DFT results

At the r2SCAN+rVV10 level, one Al atom on free-standing monolayer 1H-MoTe2 with two Te vacancies, one in each face and as close as they can be (remark: this method missed its lab check; may not be converged) shows an energy relative to the free atom (at the transition state for passing through) of -2.55 eV, an energy relative to bulk Al (at the transition state for passing through) of 1.18 eV and an energy relative to an adatom on the pristine sheet (at the transition state for passing through) of -1.09 eV.